Q: What does r²SCAN give for the (102) surface of Zn3BeO4 (I-42m)?
A: The surface energy is 1.2 J/m².

Q: What does r2SCAN+rVV10 give for orthorhombic AlLa2Te (#63) (remark: the magnetic order is undecided)?
A: The largest atomic moment is 0.06 μB, the magnetisation is 0.02 T and the size of the spin polarisation at Fermi level is 13 %.

Q: What does r²SCAN give for a phosphorus interstitial defect in rhombohedral BiLuO2 (#166)?
A: The binding energy of one added P atom is -2.51 eV, the volume that one added P atom takes up is 16.3 Å³ and the change of the cell's net moment with one P atom added is 0.00 μB.

Q: What does r2SCAN+rVV10 give for tetragonal Ba9Ge4O (#87)?
A: The shear modulus is 16 GPa and the Young's modulus is 41 GPa.

Q: What does r²SCAN give for TaNb7Si8O32 (I-42m)?
A: The density is 5.09 g/cm³, the energy above competing phases is 112 meV/atom and the cohesive energy is 6.58 eV/atom.

Task: estimate the r²SCAN result for orthorhombic Pb3CaTe4 (#65).
Answer: energy of the cheapest swap of two unlike atoms -0.13 eV

Q: What does r²SCAN give for the (110) face of tetragonal double perovskite barium yttrium tantalate (remark: on (110), next to Ba and O)?
A: The barrier to splitting adsorbed H2 in r2SCAN is 0.34 eV, the barrier to splitting gaseous H2 in r2SCAN is 0.202 eV, the energy of H2's fragments side by side in r2SCAN is 0.11 eV and the transition-state energy for splitting H2 in r2SCAN is 0.20 eV.

Q: What does HSE give for a neutral sulfur vacancy in orthorhombic Hg2MgSe2S (#36)?
A: The change of the net moment by a vacancy is 0.00 μB.

Task: estimate the r²SCAN result for orthorhombic Fe2Ti4As3 (#38).
Answer: largest atomic moment 2.36 μB, magnetisation 0.00 T, size of the spin polarisation at Fermi level 0.00 % and lead of parallel spins over the best other order -106 meV per magnetic atom

Q: What does a hydrogen-like model (on r2SCAN's band mass) give for C on P's site in BeP2 (C2/c) (remark: a hydrogen-like estimate)?
A: The defect's acceptor level, above the valence-band top is 0.07 eV and the defect's deepest level, from the nearer band edge is 0.07 eV.

Task: estimate the HSE result for monoclinic Hf3Ba2S8 (#12).
Answer: calculated band gap 2.6 eV

Q: What does GGA-PBEsol give for orthorhombic Cu3PdLa4 (#25)?
A: The shear modulus is 13 GPa and the Young's modulus is 35 GPa.